Simulation summary

compound	case	functional	remark	result
Sn replacing Si at a (110) twin boundary in NiSi (MnP-type)	solute coverage of 2.94 nm⁻²	PBEsol + Landauer transport	the same calculation in r2SCAN missed its lab check on pure metals' clean boundaries; may not be converged	increase in resistance-area product over the clean boundary 0.25 fΩ m²; resistance-area product 1.40 fΩ m²; mean reflection coefficient for electrons 46.3 %; conductance per area from the Landauer formula 0.3309 ×10¹⁵ S/m²
an isolated pair of neutral As and Xe atoms	lowest electronic state found, classical scattering by the repulsive part of the potential, by centre-of-mass energy	scalar-relativistic ωB97M-V	not checked against measurements	transport cross section at 100 eV 5.25 Å²; transport cross section at 300 eV 3.19 Å²; transport cross section at 1000 eV 1.75 Å²; transport cross section at 3000 eV 0.912 Å²